Computed values

With r²SCAN, we obtain for Cs2Zn3F8 in C2/m, #12 a modulus of rigidity (G) of 12 GPa and an elastic modulus of 34 GPa.